{"compound": "NbWTi2O8", "space_group": "No. 6", "system": "+2.4% equibiaxial strain in (100)", "method": "DFT-PBEsol", "V/N [Å3/atom]": 11}
{"compound": "CdSnAl4O8", "space_group": "No. 12", "system": "same cell size and shape as MgSnAl4O8", "method": "DFT-PBE", "calculated electronic band gap [eV]": 0.4}
{"compound": "ordered PbZr0.5Hf0.5O3", "space_group": "No. 160", "method": "DFT-r2SCAN", "remark": "doubtful: it includes the strain energy of another functional's geometry", "relative energy E_rel (reference: Cm structure) [meV per atom]": -0.64}
{"compound": "ordered GaTe0.25Se0.25S0.5", "system": "2D sheet", "method": "DFT-PBEsol", "remark": "doubtful", "electron affinity χ [eV]": 4.2}
{"compound": "Sr2CaF6", "space_group": "No. 71", "system": "+1.2% equibiaxial strain in (001)", "method": "DFT-PBEsol", "static relative permittivity": 8}
{"compound": "ordered Mg0.5Zn0.5O", "space_group": "No. 156", "system": "-1.5% equibiaxial strain in (0001)", "method": "DFT-PBEsol", "static relative permittivity": 7}
{"compound": "LaNdO3", "space_group": "No. 156", "system": "+0.5% equibiaxial strain in (0001)", "method": "SevenNet-0+D3(BJ) (machine-learned potential)", "E_strain [meV per atom]": 0.526, "avg. in-plane stress (+ = tension) [GPa]": 1.040}
{"compound": "ordered ScGa0.5Al0.5O3", "space_group": "No. 146", "method": "DFT-PBEsol", "theoretical density [g cm⁻³]": 4.614, "average nearest-neighbor distance [Å]": 1.936, "lattice constant a [Å]": 5.115, "unit cell dimension c [Å]": 13.46, "mean Sc-site bond distance (CN = 6) [Å]": 2.113}
{"compound": "PtAgCu4", "space_group": "No. 6", "method": "TPSS", "D(E) averaged from about 0.2 eV below to about 0.2 eV above EF [states/eV per atom]": 0.291}
{"compound": "super-Cmcm InSb", "method": "PBEsol+D3(BJ)", "remark": "doubtful: it includes the strain energy of another functional's geometry", "energy difference ΔE with respect to the zincblende phase [meV per atom]": -24.37}
{"compound": "LiBi", "space_group": "P4/mmm", "system": "at 4 GPa", "method": "DFT-r2SCAN", "mean Fermi velocity ⟨vF⟩ [10⁵ m/s]": 15.39}
{"compound": "K3GaO3", "space_group": "No. 12", "method": "SCAN", "calculated electronic band gap [eV]": 3.3}
{"compound": "CaIrO3", "space_group": "Cmcm", "method": "HSE03", "remark": "doubtful", "largest atomic spin magnetic moment [Bohr magnetons]": 0.476}
{"compound": "CdI2-type HfS2", "system": "+0.8% equibiaxial strain in (0001)", "method": "DFT (LDA)", "V/N [Å3/atom]": 21}
{"compound": "B3 AlSb", "system": "same cell size and shape as GaSb", "method": "TASK", "calculated minimum direct energy gap [eV]": 3.168, "experimental value": "unstrained AlSb (F-43m): smallest direct gap = 2.2 eV"}
{"compound": "ordered Hf0.5Zr0.5O2", "space_group": "No. 88", "method": "optB88-vdW", "remark": "doubtful: it includes the strain energy of another functional's geometry", "relative energy E_rel (reference: Pmmn structure) [meV per atom]": 0.89}
{"compound": "ZnIn2Se4", "space_group": "No. 82", "method": "DFT-PBEsol", "electron effective mass [mₑ]": 0.10}
{"compound": "V2CoNiSi8", "space_group": "No. 160", "system": "+2% equibiaxial strain in (0001)", "method": "DFT-PBE", "lattice strain Δd/d0 of the (0001) planes [%]": -1.061}
{"compound": "GeSi5", "space_group": "No. 156", "method": "GW (G₀W₀@PBE)", "calculated electronic band gap [eV]": 1.1}
{"compound": "AgPd2Sn", "space_group": "No. 216", "method": "PET-OMAD-S (machine-learned potential)", "lowest zone-center optical phonon frequency (negative if imaginary) [1/cm]": 124.3}
{"compound": "ordered In0.5Ga0.5P0.5Sb0.5", "space_group": "No. 156", "method": "DFT-PBEsol", "V/N [Å3/atom]": 27}
{"compound": "ScPdZnAl", "space_group": "No. 216", "method": "PW91", "remark": "without LO-TO splitting", "highest Γ-point phonon frequency [1/cm]": 260}
{"compound": "orthorhombic InS", "method": "DFT-PBEsol", "bulk modulus K [GPa]": 33}
{"compound": "CuO", "space_group": "P42/mmc", "method": "DFT-PBEsol", "D(E) averaged from about 0.2 eV below to about 0.2 eV above EF [states/eV per atom]": 0.562, "mean Fermi velocity ⟨vF⟩ [10⁵ m/s]": 2.946}